Simulation summary

Cu5AlO3S (P4mm); r²SCAN+rVV10; mass density 6.16 g/cm3; signed distance to the hull of all other phases (positive above) 344 meV per atom; E_coh per atom 4.44 eV per atom; D(E_F) 0.17 per eV per atom
Hg3AsS4Cl (10-13) (P6_3mc); r²SCAN+rVV10; E_surf 0.41 J m⁻²
La2TiVO6 (C2/m); HSE06 hybrid DFT; calculated band gap 1.83 eV
lacunar spinel GeV4S8; r2SCAN meta-GGA; shear modulus μ 46 GPa; Young modulus 111 GPa
Zr6CoIn2 (P-62m); r2SCAN meta-GGA; formation energy from the elements -0.30 eV per atom
LiAlH4 (Pbcn); HSE06 hybrid DFT; calculated smallest direct gap 4.42 eV
Cu2Hg2SnO5 (C2/c); r²SCAN+rVV10; mass density 8.80 g/cm3; signed distance to the hull of all other phases (positive above) 59 meV per atom; E_coh per atom 3.68 eV per atom
Co2Sb2Se5 (Pmn2_1); r²SCAN+rVV10; formation energy from the elements -0.29 eV per atom
GeIr2O7 (P2/m); r²SCAN+rVV10; atomic volume 10.2 Å^3/atom
Li15Mn4O(PO4)3P4 (P-42m); HSE06 hybrid DFT; calculated band gap 2.00 eV
Fe2CN (P-42m); r2SCAN meta-GGA; atomic volume 10.7 Å^3/atom
LaLuTe3 (Pnma); r²SCAN+rVV10; atomic volume 32.8 Å^3/atom
Co2Rh4Be2Al3 (I4/mmm); r2SCAN meta-GGA (remark: the magnetic order is undecided); largest atom-resolved magnetic moment 1.96 Bohr magnetons; μ_0M_s 0.33 T; magnitude of the spin polarisation P at the Fermi energy 42 %; energy change from FM to the most stable non-FM ordering 2 meV per magnetic atom
Ga4SnSb2Te (I-42m); r²SCAN+rVV10; calculated band gap 0.46 eV
Sr3Mn2Sc2As2O5 (I4/mmm); HSE06 hybrid DFT; largest atom-resolved magnetic moment 4.20 Bohr magnetons; μ_0M_s 0.00 T
Cu2CrO5 (C2/c); r²SCAN+U; magnetic moment per atom 0.00 μ_B/atom
Au2RuO5 (Cmmm); r2SCAN meta-GGA; largest atom-resolved magnetic moment 0.49 Bohr magnetons; μ_0M_s 0.00 T; magnitude of the spin polarisation P at the Fermi energy 0.00 %; energy change from FM to the most stable non-FM ordering -28 meV per magnetic atom
CaAgBi (Pnma); HSE06 with spin-orbit coupling; HSE06+SOC band gap 0.11 eV; signed inversion gap at the HSE06 level (positive if normal, negative if inverted) -0.48 eV
Ba3Sb2P4 (P2_1); r2SCAN meta-GGA; formation energy from the elements -0.90 eV per atom
LaTiO3 (R-3c); r²SCAN+U; magnetic moment per atom 0.00 μ_B/atom [lab value: LaTiO3 (phase not stated): saturation moment per atom 0.0014 μB (4.2 K, weak ferromagnet)]
W3Te (P4/nmm), (001) surface; r2SCAN meta-GGA; electron work function 3.96 eV
Fe2Be13B (R-3m); r2SCAN meta-GGA (remark: the magnetic order is undecided); largest atom-resolved magnetic moment 2.16 Bohr magnetons; μ_0M_s 0.17 T; magnitude of the spin polarisation P at the Fermi energy 0.00 %; energy change from FM to the most stable non-FM ordering -0.1 meV per magnetic atom
ErNi2ScO5 (P-1); r²SCAN+U; mass density 7.10 g/cm3; signed distance to the hull of all other phases (positive above) 37 meV per atom
SnSi6 (P-1); r2SCAN meta-GGA; magnetic moment per atom 0.00 μ_B/atom